DFT results

* Heusler ScNi2Ga: GGA-PBE net moment 0.00 μB/atom